Computed values

Task: estimate the GGA-PBEsol result for chlorine in an interstitial position (Clᵢ) in theta-Al₂O₃ (at the energy minimum of the migration path) (remark: not checked against measurements).
Answer: lowest principal value of the elastic dipole (positive if it expands the crystal) (charge -1, Fermi level at the valence band top) 3.4 eV, middle principal value of the elastic dipole (positive if it expands the crystal) (charge -1, Fermi level at the valence band top) 26.4 eV and highest principal value of the elastic dipole (positive if it expands the crystal) (charge -1, Fermi level at the valence band top) 36.3 eV

Q: What does r²SCAN give for the vacancy-oxygen pair (VC–OC) in 4H-SiC (at the energy minimum of the migration path) (remark: a rival form or path lies close; not checked against measurements)?
A: The lowest principal value of the elastic dipole (positive if it expands the crystal) (charge +2, Fermi level at the valence band top) is -26.5 eV, the middle principal value of the elastic dipole (positive if it expands the crystal) (charge +2, Fermi level at the valence band top) is -2.1 eV and the highest principal value of the elastic dipole (positive if it expands the crystal) (charge +2, Fermi level at the valence band top) is 22.3 eV.

Q: What does HSE give for Ge on Ga's site next to a vacancy of Ga in beta-Ga2O3 (C2/m) (in its lowest form at each charge) (remark: the supercell may bias an open shell's anisotropy; not checked against measurements)?
A: The lowest principal value of the elastic dipole (positive if it expands the crystal) (charge 0) is -18.5 eV, the middle principal value of the elastic dipole (positive if it expands the crystal) (charge 0) is -6.0 eV and the highest principal value of the elastic dipole (positive if it expands the crystal) (charge 0) is 3.2 eV.

Q: What does r²SCAN give for fluorine in an interstitial position (Fᵢ) in zincite (ZnO) (at the energy minimum of the migration path) (remark: a rival form or path lies close; not checked against measurements)?
A: The lowest principal value of the elastic dipole (positive if it expands the crystal) (charge -1, Fermi level at the valence band top) is 5.1 eV, the middle principal value of the elastic dipole (positive if it expands the crystal) (charge -1, Fermi level at the valence band top) is 5.2 eV and the highest principal value of the elastic dipole (positive if it expands the crystal) (charge -1, Fermi level at the valence band top) is 5.2 eV.

Task: estimate the r²SCAN result for the vacancy-aluminum pair (VO–AlHf) in baddeleyite-type HfO₂ (lowest-energy structure taken separately for each charge) (remark: not checked against measurements).
Answer: lowest principal value of the elastic dipole (positive if it expands the crystal) (charge -1, Fermi level at the valence band top) -14.8 eV, middle principal value of the elastic dipole (positive if it expands the crystal) (charge -1, Fermi level at the valence band top) -4.6 eV and highest principal value of the elastic dipole (positive if it expands the crystal) (charge -1, Fermi level at the valence band top) -2.3 eV

Task: estimate the HSE result for phosphorus in an interstitial position (Pᵢ) in beta-Si₃N₄ (P6₃/m, No. 176) (at the energy minimum of the migration path) (remark: a rival form or path lies close; not checked against measurements).
Answer: lowest principal value of the elastic dipole (positive if it expands the crystal) (charge +1, Fermi level at the valence band top) 2.7 eV, middle principal value of the elastic dipole (positive if it expands the crystal) (charge +1, Fermi level at the valence band top) 4.2 eV and highest principal value of the elastic dipole (positive if it expands the crystal) (charge +1, Fermi level at the valence band top) 14.6 eV

Task: estimate the r²SCAN result for a manganese dopant on a tin site (MnSn) in cassiterite (SnO₂) (lowest-energy structure taken separately for each charge) (remark: the supercell may bias an open shell's anisotropy; not checked against measurements).
Answer: lowest principal value of the elastic dipole (positive if it expands the crystal) (charge +1, Fermi level at the valence band top) -13.5 eV, middle principal value of the elastic dipole (positive if it expands the crystal) (charge +1, Fermi level at the valence band top) -11.0 eV and highest principal value of the elastic dipole (positive if it expands the crystal) (charge +1, Fermi level at the valence band top) -9.2 eV

Q: What does HSE give for a copper dopant on a germanium site (CuGe) in rutile GeO₂ (lowest-energy structure taken separately for each charge) (remark: the supercell may bias an open shell's anisotropy; not checked against measurements)?
A: The lowest principal value of the elastic dipole (positive if it expands the crystal) (charge -1, Fermi level at the valence band top) is 1.3 eV, the middle principal value of the elastic dipole (positive if it expands the crystal) (charge -1, Fermi level at the valence band top) is 4.8 eV and the highest principal value of the elastic dipole (positive if it expands the crystal) (charge -1, Fermi level at the valence band top) is 5.1 eV.

Q: What does r²SCAN give for Ge on Al's site in wurtzite AlN (P63mc) (in its lowest form at each charge) (remark: not checked against measurements)?
A: The lowest principal value of the elastic dipole (positive if it expands the crystal) (charge -1, Fermi level at the valence band top) is 11.7 eV, the middle principal value of the elastic dipole (positive if it expands the crystal) (charge -1, Fermi level at the valence band top) is 11.7 eV and the highest principal value of the elastic dipole (positive if it expands the crystal) (charge -1, Fermi level at the valence band top) is 12.8 eV.

Q: What does DD-r2SCAN give for Y on Si's site in alpha-quartz SiO2 (P3221) (in its lowest form at each charge) (remark: not checked against measurements)?
A: The lowest principal value of the elastic dipole (positive if it expands the crystal) (charge -1, Fermi level at the valence band top) is 0.0 eV, the middle principal value of the elastic dipole (positive if it expands the crystal) (charge -1, Fermi level at the valence band top) is 6.3 eV and the highest principal value of the elastic dipole (positive if it expands the crystal) (charge -1, Fermi level at the valence band top) is 15.1 eV.

Task: estimate the GGA-PBEsol result for the vacancy-gallium pair (VB–GaB) in c-BN (at the energy minimum of the migration path) (remark: not checked against measurements).
Answer: lowest principal value of the elastic dipole (positive if it expands the crystal) (charge -3, Fermi level at the valence band top) 22.6 eV, middle principal value of the elastic dipole (positive if it expands the crystal) (charge -3, Fermi level at the valence band top) 33.2 eV and highest principal value of the elastic dipole (positive if it expands the crystal) (charge -3, Fermi level at the valence band top) 37.0 eV

Task: estimate the DD-r2SCAN result for the oxygen-hydrogen pair (Oᵢ–Hᵢ) in c-Si (lowest-energy structure taken separately for each charge).
Answer: lowest principal value of the elastic dipole (positive if it expands the crystal) (charge +1, Fermi level at the valence band top) 5.8 eV, middle principal value of the elastic dipole (positive if it expands the crystal) (charge +1, Fermi level at the valence band top) 8.2 eV and highest principal value of the elastic dipole (positive if it expands the crystal) (charge +1, Fermi level at the valence band top) 17.2 eV

Task: estimate the r²SCAN result for a niobium dopant on a molybdenum site (NbMo) in alpha-MoSi₂ (remark: not checked against measurements).
Answer: lowest principal value of the elastic dipole (positive if it expands the crystal) 2.8 eV, middle principal value of the elastic dipole (positive if it expands the crystal) 2.8 eV and highest principal value of the elastic dipole (positive if it expands the crystal) 8.2 eV

Q: What does HSE give for a sulfur dopant on an oxygen site (SO) in cubic MgO (Fm3̄m, No. 225) (lowest-energy structure taken separately for each charge) (remark: not checked against measurements)?
A: The lowest principal value of the elastic dipole (positive if it expands the crystal) (charge +2, Fermi level at the valence band top) is 12.3 eV, the middle principal value of the elastic dipole (positive if it expands the crystal) (charge +2, Fermi level at the valence band top) is 20.9 eV and the highest principal value of the elastic dipole (positive if it expands the crystal) (charge +2, Fermi level at the valence band top) is 33.1 eV.

Task: estimate the GGA-PBEsol result for nickel in an interstitial position (Niᵢ) in wurtzite GaN (at the energy minimum of the migration path) (remark: a rival form or path lies close; the supercell may bias an open shell's anisotropy; not checked against measurements).
Answer: lowest principal value of the elastic dipole (positive if it expands the crystal) (charge +2, Fermi level at the valence band top) 6.1 eV, middle principal value of the elastic dipole (positive if it expands the crystal) (charge +2, Fermi level at the valence band top) 15.5 eV and highest principal value of the elastic dipole (positive if it expands the crystal) (charge +2, Fermi level at the valence band top) 15.5 eV

Task: estimate the DD-r2SCAN result for the nitrogen-carbon pair (NO–CO) in monoclinic ordered Hf₀.₅Zr₀.₅O₂ (Pc, No. 7) (atomically ordered alloy, global-minimum geometry for each charge state q) (remark: the supercell may bias an open shell's anisotropy; not checked against measurements).
Answer: lowest principal value of the elastic dipole (positive if it expands the crystal) (charge 0) -11.9 eV, middle principal value of the elastic dipole (positive if it expands the crystal) (charge 0) 8.6 eV and highest principal value of the elastic dipole (positive if it expands the crystal) (charge 0) 18.5 eV